Pu3SrCs2O12 (space group R-3m) by r2SCAN → volume 18.3 Å³ per atom
C10H16O (space group P2_1) by r2SCAN+rVV10 → volume 7.7 Å³ per atom
PtMg2SrGe (space group I4mm) by r2SCAN → volume 22.5 Å³ per atom
TiBiAcO6 (space group P-31c) by r2SCAN → volume 15.0 Å³ per atom
SnAl2Y6 (space group Immm) by r2SCAN → volume 28.4 Å³ per atom
SnGaTi4 (space group C2/m) by r2SCAN → volume 17.2 Å³ per atom
MgCuNdSe3 (space group P2_1/m) by r2SCAN → volume 22.4 Å³ per atom
La6AsSe5 (space group C2/m) by r2SCAN+rVV10 → volume 28.3 Å³ per atom
Bi3AgBa2 (space group Pmm2) by r2SCAN+rVV10 → volume 36.6 Å³ per atom
Ir2NbMg (space group P4/mmm) by r2SCAN → volume 15.6 Å³ per atom
Hg3TaSe2F6 (space group C2/m) by r2SCAN+rVV10 → volume 20.1 Å³ per atom
CuLa4Ge3 (space group Pmm2) by r2SCAN → volume 26.9 Å³ per atom
HfCoSi (space group Pnma) by r2SCAN → volume 14.3 Å³ per atom
IrMnCuS4 (space group Imma) by r2SCAN → volume 17.0 Å³ per atom
SnAcRbSe3 (space group P2_1/m) by r2SCAN+rVV10 → volume 36.6 Å³ per atom
Ti4C2AsTe (space group P-6m2) by r2SCAN → volume 14.2 Å³ per atom
WNd6O12 (space group R-3) by r2SCAN → volume 15.2 Å³ per atom
CeCr4Am3O12 (space group Pm) by r2SCAN+U → volume 11.5 Å³ per atom
La2Ru3 (space group Fdd2) by r2SCAN → volume 22.3 Å³ per atom
Hf2ZrP (space group Cmcm) by r2SCAN → volume 19.4 Å³ per atom
Ag2PtBr4 (space group Cmce) by r2SCAN+rVV10 → volume 26.1 Å³ per atom
ScLa2BaO5 (space group Immm) by r2SCAN → volume 16.2 Å³ per atom
Sn2ScCuSe5 (space group Cmc2_1) by r2SCAN+rVV10 → volume 24.4 Å³ per atom
LaCeSe2S (space group Cmcm) by r2SCAN+rVV10 → volume 28.0 Å³ per atom